Computed values

zinc-blende magnesium selenide was studied in PBE, where its cell volume per atom equals 26.9 A^3/atom.